First-principles data

At the PBE level, Hf2Ni3Si4 (space group Cmce) (under biaxial strain of +3% in the (001) plane, other dimensions fixed) shows an avg. NN distance rNN of 2.461 angstrom, a minimum first-shell distance around Si of 2.342 angstrom and a longest Si–X distance (X = first-shell neighbor) of 2.875 angstrom. According to WC, Sn2GeSiO8 (space group Cmm2) (remark: doubtful: it includes the strain energy of another functional's geometry) has an enthalpy of formation of -1.9 eV per atom. At the r2SCAN0 level, Pb2ZrTiO6 (space group Pmm2) (started as Pmm2) shows a calculated band gap of 4.4 eV. According to rev-vdW-DF2, Cd2Bi2Te5 (space group P-3m1) has a cell volume per atom of 34 Å³ per atom. When ScN (Fm-3m) is measured, the smallest direct gap is 2.1 eV (rock-salt). According to r²SCAN, rock-salt ScN (space group Fm-3m) has a calculated min. direct gap of 1.300 eV. According to PBEsol, ScPb2SbO6 (space group P4/mmm) (-3% uniaxial strain along [110], other dimensions held) has a calculated band gap of 2.0 eV. At the optB88-vdW level, PdPt2NiSi4 (space group Pm) (+1.5% [001]/[100] shear strain) shows a density of states within about 0.2 eV of the Fermi energy of 0.282 states/eV per atom. At the PBEsol level, Al4N3F3 (space group C2) shows a calculated min. direct gap of 2.984 eV. According to PBE, a sheet of Hf2TiS6 (+0.75% biaxial strain in its plane) has a VBM depth below vacuum of 6.5 eV. According to LDA, Nb2Se5 (space group I4/mmm) (at 2 GPa) has a density of states within about 0.2 eV of the Fermi energy of 0.516 states/eV per atom. At the HSE06@PBE level, a sheet of Cd3ZnI8 shows a calculated min. direct gap of 3.228 eV. According to PBEsol, TiZrCN (space group P4/mmm) ([100] axis strained by +3%, remaining dimensions unchanged) has a lowest optical phonon frequency at Γ (imaginary shown as negative) of 211.0 1/cm. According to PBE, Nb3CN2 (space group C2/m) (remark: without LO-TO splitting) has a highest Γ-point phonon frequency of 672 1/cm. At the PBE level, CoRuAl2 (space group P4/mmm) (remark: doubtful) shows an average band velocity magnitude at EF of 3.664 10⁵ m/s. At the RPBE level, Na2LiS3 (space group Amm2) ((001) biaxial strain, ε = -2%) shows a harmonic average of the effective mass of holes over crystal directions of 0.909 m_0. According to PBE+SOC, NiAgSi4 (space group P4/mmm) (at 6 GPa) (remark: doubtful) has a density of states within about 0.2 eV of the Fermi energy of 0.380 states/eV per atom. At the PBE level, GaAlO3 (space group Cc) shows a ⟨dNN⟩ (Ga site, 5-fold coordination) of 1.951 angstrom. According to LDA, TaNb (space group R-3m) has a density of states within about 0.2 eV of the Fermi energy of 1.382 states/eV per atom and an average band velocity magnitude at EF of 4.768 10⁵ m/s. At the LDA level, CdHgSe2 (space group R3m) shows a cell volume per atom of 28 Å³ per atom. According to PBEsol, Mn2CoNi (space group Pmmm) (under biaxial strain of +2.25% in the (100) plane, other dimensions fixed) has a density of states within about 0.4 eV of the Fermi energy of 1.298 states/eV per atom, a DOS spin polarization near EF of -22.24 % and a maximum site-projected spin moment of 2.762 Bohr magnetons. At the MACE-MPA-0+D3(BJ) (machine-learned potential) level, HgZn5S6 (space group P3m1) shows a cell volume per atom of 20 Å³ per atom. According to PBE+D3(BJ), Nb3MoS8 (space group Cm) ((100) biaxial strain, ε = -2.4%) has a lattice parameter along the a axis of 11.97 angstrom, a unit cell dimension b of 3.186 angstrom, a unit-cell edge length c of 11.05 angstrom, a D_calc of 5.035 g/cm^3, an avg. NN distance rNN of 2.421 angstrom and a minimum first-shell distance around Nb of 2.400 angstrom. At the PBEsol level, rocksalt NbC (lattice parameters set to NbN values) shows a density of states within about 0.2 eV of the Fermi energy of 0.341 states/eV per atom and an average band velocity magnitude at EF of 8.502 10⁵ m/s. According to r²SCAN, HfSi4C3Ge2 (space group R3m) (remark: doubtful: it includes the strain energy of another functional's geometry) has an enthalpy of formation of 0.1 eV per atom.